DFT results

Crystal  Space group  Theory  Heat of formation [eV atom⁻¹]  experiment
Rh3PdSi4  R3  DFT-r2SCAN  -0.69  -
RhP3  Im-3  DFT-r2SCAN  -0.67  -
monoclinic LiMnVO4  Pc  r2SCAN+U  -2.33  -
orthorhombic Cs3Hg2Cl7  Pmm2  DFT-HSE06  -1.44  -
ReSiO4  I41md  DFT-r2SCAN  -2.07  -
orthorhombic FrLuSiS4  P212121  HSEsol  -1.56  -
orthorhombic NaMn23O48  Cmmm  r2SCAN+U  -1.75  -
monoclinic As8P8Te4  P21/c  DFT-r2SCAN  0.02  -
Li2Ti3O6  C2/m  DFT-r2SCAN  -2.96  -
SrAg2Zn2  I4/mmm  DFT-r2SCAN  -0.22  -
rhombohedral Li2ErBiTe4  R-3m  optB86b-vdW  -0.92  -
HfTaN3  R-3  DFT-r2SCAN  -1.51  -
tetragonal Na2WO4  I-42d  DFT-HSE06  -2.15  Na2WO4 (cubic, Fd-3m): formation enthalpy = -1547 kJ/mol (298 K)
rhombohedral Li5SbS  R3m  DFT-r2SCAN  -0.96  -
tetragonal Cs2HgAuF6  I4/mmm  DFT-r2SCAN  -2.03  -
orthorhombic KTaS3  Cmcm  r2SCAN+rVV10  -1.29  -
LiH2PO4·H2O  P1  r2SCAN+D4  -1.69  -
tetragonal K2MgP2  P-421m  r2SCAN+rVV10  -0.51  -
rhombohedral Ti2SnB  R-3m  DFT-r2SCAN  -0.55  -
cubic Pd5Cu3  Im-3m  DFT-r2SCAN  -0.06  -
monoclinic ZnCr2O2Cl4  Cm  DFT-r2SCAN  -1.80  -
monoclinic AlSbBr6  C2/m  r2SCAN+D4  -0.95  -
rhombohedral TlAlTi3O8  R-3m  r2SCAN+rVV10  -2.94  -
double perovskite Ba2MnMoO6  -  DFT-r2SCAN  -2.68  -